CoNi2Zn (space group R-3m), (10-10) surface, 5.8 Å film
functional: DFT-PBEsol
computed bandgap energy: 0.00 eV

GaAl2P2Sb (space group Cm), (010) surface, 8.0 Å film
functional: DFT-r2SCAN
computed bandgap energy: 1.45 eV

Cu4LaSc (space group P6/mmm, no. 191)
functional: TM
computed bandgap energy: 0.00 eV

SnP2O6F2 (space group P-3), sheet, 2 layers
functional: HSE06+D3
computed bandgap energy: 6.74 eV

Al6Sr (space group P4/mmm, no. 123)
functional: rSCAN
computed bandgap energy: 0.00 eV

Hf2NiTa (space group P4/mmm, no. 123)
functional: vdW-DF3-opt1
computed bandgap energy: 0.00 eV

Al3V2 (space group P4132, no. 213), (001) surface plane, 10.0 Å slab
functional: DFT (LDA)
computed bandgap energy: 0.00 eV

Hg6S5Se (space group Cm, no. 8)
functional: DFT-r2SCAN
computed bandgap energy: 0.00 eV

AlTa3, thin film exposing the (010) face, ≈10-Å-thick layer with the outermost Al substituted by In, indices in the ordered crystal's lattice basis
functional: TM
computed bandgap energy: 0.00 eV

CuFePt (space group Imm2, no. 44), (100) surface plane, 5.4 Å slab
functional: PBEsol+DMFT
computed bandgap energy: 0.00 eV

F3OV (space group P21/c, no. 14)
functional: HISS
computed bandgap energy: 6.37 eV

TiV2Ir (space group F-43m)
functional: DFT-HSE06
computed bandgap energy: 0.00 eV

Au2InNi (space group I4/mmm, no. 139), (100) surface plane, 8.1 Å slab
functional: DFT-HSE06
computed bandgap energy: 0.00 eV

Au4Cu5Zn (space group C2/m, no. 12), (100) surface plane, 13.4 Å slab
functional: HSEsol
computed bandgap energy: 0.00 eV

Bi2CaNbO8 (space group Cmmm, no. 65), (100) surface plane, 10.4 Å slab
functional: DFT-PBEsol
computed bandgap energy: 0.00 eV

Ba3In2Pd7, thin film exposing the (100) face, ~14 Å thick, indexed on the ordered crystal's axes
functional: DFT-HSE06
computed bandgap energy: 0.00 eV

Ga4H4KRb3 (space group Pm, no. 6)
functional: DFT-PBEsol
computed bandgap energy: 0.00 eV

GeOs (space group P213, no. 198)
functional: DFT-r2SCAN
computed bandgap energy: 0.43 eV

Pt2SSe2Te (space group P21, no. 4), free-standing 2D crystal, 1-layer
functional: rev-vdW-DF2
computed bandgap energy: 1.49 eV

Li2SnF6 (space group C2/m)
functional: DFT-HSE06
computed bandgap energy: 7.71 eV

NiPdSb (space group F-43m, no. 216), (110) surface plane, 4.1 Å slab
functional: PBEsol+DMFT
computed bandgap energy: 0.00 eV

ordered TaW0.2Mo0.8 (space group P4/mmm, no. 123), (110) surface plane, 9.0 Å slab
functional: DFT-HSE06
computed bandgap energy: 0.00 eV

inverse trirutile Cr2O6W, (100) surface plane, 9.1 Å slab
functional: DFT-HSE06
remark: not the ground state
computed bandgap energy: 1.79 eV

Y4Ag2ZnAl (space group R-3m)
functional: HISS
computed bandgap energy: 0.00 eV

ordered Ba0.5Sr0.5S6 (space group C2, no. 5)
functional: DFT (LDA)
computed bandgap energy: 0.78 eV

Ag4Ca5Pd (space group P4/mmm, no. 123), (101) surface plane, 3.5 Å slab
functional: optB88-vdW
computed bandgap energy: 0.00 eV

MgGa2GeN4 (space group Amm2)
functional: LC-ωPBE
computed bandgap energy: 7.04 eV

C3MoTi2 (space group Pnma, no. 62), (001) surface plane, 9.1 Å slab
functional: HSEsol
computed bandgap energy: 0.00 eV

GaInTe5 (space group Cmc21, no. 36)
functional: TPSSh
computed bandgap energy: 1.40 eV

Ta3W3Mo (space group R3m), (11-20) surface, 11.3 Å film
functional: HSEsol
computed bandgap energy: 0.00 eV

Co2Ni5Pd (space group R3m, no. 160), (11-20) surface plane, 6.3 Å slab
functional: DFT-r2SCAN
computed bandgap energy: 0.00 eV

FeIr5 (space group Cm, no. 8), (010) surface plane, 5.4 Å slab
functional: HSE12s
computed bandgap energy: 0.00 eV